{"compound": "gaseous AlH(CF3)", "system": "name: hydrido(trifluoromethyl)aluminium", "method": "ωB97M-V without VV10//ωB97X-D3(BJ)", "dipole moment [D]": 2.74}
{"compound": "bare Cu(111)", "system": "one impact of a neutral 25 eV Ar atom, incident along the normal, on a line that passes 1.39 Å from Cu at the top and 1.43 Å from Cu at the top, slab at 0 K", "method": "r2SCAN molecular dynamics", "remark": "not checked against measurements; one trajectory, not a mean", "exit energy of the reflected Ar [eV]": 1.26, "scattered Ar energy normalized to its incident energy [%]": 5.1, "angle of reflection θr of Ar relative to the normal [deg]": 5, "lab-frame scattering angle of reflected Ar w.r.t. its incident direction [deg]": 175}
{"compound": "Si(100)-(2×1):Cl with one Cl per dimer atom", "system": "etch step (*O)(*Si)(*SiCl)SiCl + HCl(g) → (*Si)(*SiCl)SiCl2···*OH (HCl adding across the Si-O back bond; O inserted in one of its back bonds), 1.18 nm² cell", "method": "HSE06-D3(BJ)//r2SCAN+rVV10 with a ωB97M-V cluster correction", "remark": "not checked against measurements", "E_ads = E(surface + reactant) − E(surface) − E(reactant) [eV]": -0.14, "ΔE_rxn from isolated reactants to product [eV]": 1.14}
{"compound": "rock-salt TiN", "space_group": "Fm-3m", "system": "(001) top surface, current in that plane and perpendicular to [110], single crystal with fully diffuse surfaces", "method": "r2SCAN + a Boltzmann size-effect model", "remark": "not checked against measurements; its bulk resistivity comes from a calculation that missed its lab check", "electrical resistivity as a 5 nm thin film at 295 K [micro-ohm cm]": 20.0, "electrical resistivity as a 10 nm thin film at 295 K [micro-ohm cm]": 18.2, "electrical resistivity as a 20 nm thin film at 295 K [micro-ohm cm]": 17.3}
{"compound": "bare, unpassivated NiSi(010) (space group No. 62, Pnma setting, b shortest)", "system": "reacted GaMe3 (split into CH3Ga (on Ni and Si) and 2 × CH3 (on Si)), coverage 0.89 per nm²", "method": "r2SCAN on r2SCAN+rVV10 geometries", "remark": "the thin slab distorts; the surface is metastable, as it has a lower form; other products may be lower", "work function with the adsorbate present [eV]": 4.32}
{"compound": "the gas-phase dissociative electron attachment e⁻ + (SiH3)2O → SiH2(OSiH3) + H⁻", "method": "r2SCAN-D4//ωB97X-D3(BJ)", "remark": "not checked against measurements", "thermodynamic threshold energy at 0 K [eV]": 3.07}
{"compound": "ScSi (scandium monosilicide)", "space_group": "Cmcm", "system": "scandium vacancy defect", "method": "PBEsol", "remark": "the same calculation in r2SCAN missed its lab check on diffusion in compounds", "effective energy of formation of the defect at 300 °C, stoichiometric crystal [eV]": 2.26}
{"compound": "the gas-phase dissociation SiH2Me2 → SiH2Me + CH3", "method": "CCSD(T)//ωB97X-D3(BJ)", "remark": "not checked against measurements", "bond strength (BDE, 0 K) [eV]": 3.81}